Computed values

Task: estimate the r2SCAN result for tungsten diboride (WB₂) (space group #166).
Answer: average DOS within approximately ±0.2 eV of the Fermi level 0.289 states/eV per atom, Drude ħω_p (rms average over x, y and z) 6.813 eV, unscreened plasma energy in the basal plane 6.133 eV, Drude plasma energy ħω_p along the c axis 8.003 eV, ρ × λ (directional average) 8.266 10⁻¹⁶ Ω m² and product of resistivity and electron mean free path in the ab plane 9.541 10⁻¹⁶ Ω m²

Q: What does r2SCAN give for B2 NiAl (space group Pm-3m)?
A: The average DOS within approximately ±0.2 eV of the Fermi level is 0.400 states/eV per atom and the ⟨vF⟩ is 7.224 10⁵ m/s.

Q: What does r2SCAN give for Au2BiSn (space group P-6m2)?
A: The average DOS within approximately ±0.2 eV of the Fermi level is 0.434 states/eV per atom.

Task: estimate the PBE result for zirconium dialuminide (ZrAl₂) (space group #191) (remark: doubtful).
Answer: average DOS within approximately ±0.2 eV of the Fermi level 0.405 states/eV per atom

Task: estimate the PBEsol result for cubic niobium(IV) carbide (-1.2% uniaxial strain parallel to [110]).
Answer: average DOS within approximately ±0.2 eV of the Fermi level 0.358 states/eV per atom, ⟨vF⟩ 8.155 10⁵ m/s, Drude ħω_p (rms average over x, y and z) 7.631 eV, ρ × λ (directional average) 7.003 10⁻¹⁶ Ω m², E(ε) − E(0) 2.500 meV atom⁻¹ and uniaxial stress (tension positive) -6.043 GPa

Q: What does PBEsol give for HfRuNiSi2 (space group I-4m2)?
A: The average DOS within approximately ±0.2 eV of the Fermi level is 0.456 states/eV per atom, the Hill shear modulus is 94.50 GPa, the polycrystalline Young's modulus (Hill) is 245.5 GPa, the C11 is 294.7 GPa, the C12 is 158.3 GPa and the C13 is 145.2 GPa.

Q: What does PW91 give for δ′-niobium(III) nitride (space group #194)?
A: The average DOS within approximately ±0.2 eV of the Fermi level is 0.199 states/eV per atom and the ⟨vF⟩ is 4.700 10⁵ m/s.

Q: What does r2SCAN give for hcp elemental tin (space group #194)?
A: The average DOS within approximately ±0.2 eV of the Fermi level is 0.496 states/eV per atom, the Drude ħω_p (rms average over x, y and z) is 10.39 eV, the unscreened plasma energy in the basal plane is 10.35 eV, the Drude plasma energy ħω_p along the c axis is 10.48 eV, the ρ × λ (directional average) is 6.974 10⁻¹⁶ Ω m² and the product of resistivity and electron mean free path in the ab plane is 7.063 10⁻¹⁶ Ω m².

Q: What does r2SCAN give for AuCu3-type YIn₃ ((001) in-plane biaxial strain of -4.5%, no out-of-plane cell relaxation)?
A: The average DOS within approximately ±0.2 eV of the Fermi level is 0.425 states/eV per atom, the Drude ħω_p (rms average over x, y and z) is 6.500 eV, the unscreened plasma energy in the basal plane is 6.660 eV, the Drude plasma energy ħω_p along the c axis is 6.166 eV, the ρ × λ (directional average) is 11.61 10⁻¹⁶ Ω m² and the product of resistivity and electron mean free path in the ab plane is 11.08 10⁻¹⁶ Ω m².

Task: estimate the r2SCAN+rVV10 result for InGaNAs (space group #156).
Answer: average DOS within approximately ±0.2 eV of the Fermi level 0.223 states/eV per atom

Task: estimate the LDA result for NiCuAl (space group P3m1).
Answer: average DOS within approximately ±0.2 eV of the Fermi level 0.511 states/eV per atom, ⟨vF⟩ 5.073 10⁵ m/s, Hill shear modulus 63.32 GPa, polycrystalline Young's modulus (Hill) 168.7 GPa, C11 253.6 GPa and C12 120.7 GPa

Q: What does LDA give for antiperovskite CdCNi3 (space group Pm-3m)?
A: The average DOS within approximately ±0.2 eV of the Fermi level is 0.808 states/eV per atom.

Q: What does WC give for titanium diantimonide (TiSb₂) (space group #140) (+1.5% biaxial strain parallel to (001)) (remark: doubtful)?
A: The average DOS within approximately ±0.2 eV of the Fermi level is 0.290 states/eV per atom.

Q: What does LDA give for cubic rhenium(VI) oxide (space group #221) (-1% biaxial strain parallel to (111)) (remark: doubtful)?
A: The average DOS within approximately ±0.2 eV of the Fermi level is 0.208 states/eV per atom.

Q: What does rev-vdW-DF2 give for B2 ZrOs?
A: The average DOS within approximately ±0.2 eV of the Fermi level is 0.245 states/eV per atom.

Task: estimate the LDA result for D022 titanium trialuminide.
Answer: average DOS within approximately ±0.2 eV of the Fermi level 0.425 states/eV per atom and ⟨vF⟩ 4.651 10⁵ m/s